DFT results

We ran DFT-r2SCAN on Co2CuAg3Al4 in Amm2, orthorhombic (remark: doubtful: the cell and its end members may not have kept one structure) and found that its energy of mixing from CoCu2Al2 and CoAg2Al2 in the I4/mmm structure is 13.54 meV/atom.